Formula	Space group	Functional	Remark	Result
C8H3Cl2FN2	P21/c	r²SCAN+rVV10	-	volume 12.0 A^3/atom
Rb3Ba2NpS6	C2/m	r²SCAN+rVV10 shifted to the HSE06 gap	-	long-wavelength limit of the optical refractive index n_∞ 2.11; ε_inf 4.47; refractive index at a wavelength of 589 nm 2.29; Δn(λ → ∞) 0.094; Δn(589 nm) 0.116; direct absorption onset at α = 1 μm⁻¹ 2.33 eV
TaNiRuPd	Pmmm	r²SCAN	-	Ni-projected spin moment magnitude from a calculation with spin-orbit coupling 0.44 Bohr magnetons; Ru-projected spin moment magnitude from a calculation with spin-orbit coupling 0.24 Bohr magnetons; total spin magnetic moment with spin-orbit coupling 0.61 μB per formula unit
C24H16Cu4N30	P-1	r²SCAN+rVV10	-	H 1s electron count per atom (filled states) 0.6; VBM-referenced center of mass of the occupied H 1s partial DOS -6.71 eV
K2Cd(N3)4	C2/m	r²SCAN+SOC	-	band gap E_g including spin-orbit coupling (r2SCAN) 3.31 eV
Cs5AsS4Br2	Amm2	r²SCAN+rVV10	-	density-of-states mass of conduction electrons 2.1 m0; effective density of states for electrons at room temperature 7.8e+19 per cm³; energy distance from the lowest conduction band to the next 1.56 eV; m_h 3.7 m0; hole DOS effective mass 9.9 m0; N_V (300 K) 7.8e+20 per cm³
PdAuZn	Cm	r²SCAN	-	density of electronic states at ε_F 0.21 per eV per atom
SrSeO3	P1	r²SCAN	-	avg. Bader charge (Sr) 1.68 e; avg. Bader charge (Se) 2.03 e; avg. Bader charge (O) -1.24 e
Pb2SnCl6	P42/mnm	r²SCAN+rVV10	-	E_f -1.30 eV atom⁻¹
Zr4IrPd	Cmmm	r²SCAN	metallic, and in good metals electrons carry most of the heat	ratio of bulk to shear moduli (K/G) 2.54; longitudinal elastic wave velocity (v_l) 4.84 km s⁻¹; S-wave velocity V_S 2.46 km s⁻¹; v_m 2.75 km s⁻¹; characteristic Debye temperature Θ 304 K; minimum lattice thermal conductivity 0.75 W/m-K
CaAg2F8	I422	r²SCAN	-	electron effective mass in the ab plane 5.7 m0; c-axis electron effective mass 1.6 m0
NaIn2WF8	C2/m	r²SCAN+U	-	electron effective mass at 12° from the c axis 0.31 m0; m_n* at 12° to the bc-plane normal 2.7 m0; electron effective mass along b 12 m0
HfNi4Au	F-43m	r²SCAN	metallic, and in good metals electrons carry most of the heat	electronic contribution to the thermal conductivity at room temperature (Wiedemann–Franz law) 59 W/m-K; ratio of bulk to shear moduli (K/G) 2.14; longitudinal elastic wave velocity (v_l) 5.09 km s⁻¹; S-wave velocity V_S 2.73 km s⁻¹; v_m 3.05 km s⁻¹; characteristic Debye temperature Θ 388 K; minimum lattice thermal conductivity 1.1 W/m-K
CoPO4	Cmcm	r²SCAN+U	-	elastic tensor component C11 282 GPa; elastic tensor component C12 86.8 GPa; elastic tensor component C13 66.4 GPa; elastic tensor component C22 176 GPa; elastic tensor component C23 40.4 GPa; elastic tensor component C33 140 GPa
ScMgIr2	Fm-3m	r²SCAN	-	real relative permittivity (n² − k²) at 633 nm -7.6; ε_2 at 633 nm 15
Ni2PtP	Cmcm	r²SCAN	-	interband contribution to ε_2 at 3 eV 13; interband contribution to ε_2 at 5 eV 7.6